Computed values

Within r2SCAN meta-GGA, NbAl₃ (I4/mmm) (D022 structure, in biaxial tension in (110), equal strains in the plane, free along its normal) is found to have an Al–Al bond length (most elongated bond, biaxial strain ε = 10%) of 2.981 Å and an Al–Al bond length (most elongated bond, biaxial strain ε = 12%) of 3.035 Å.
Ti₂AlC (P6₃/mmc) (MAX-phase structure, in shear on (10-10) along [-12-10], other stresses relaxed) was studied in r2SCAN meta-GGA, where its length of the most stretched Al–Al bond at 0% shear strain equals 3.055 Å, its length of the most stretched Al–Al bond at 1.4% shear strain equals 3.074 Å, its length of the most stretched Al–Al bond at 3.5% shear strain equals 3.104 Å, its length of the most stretched Al–Al bond at 7% shear strain equals 3.158 Å, its length of the most stretched Al–Al bond at 10.5% shear strain equals 3.216 Å and its length of the most stretched Al–Al bond at 14% shear strain equals 3.278 Å.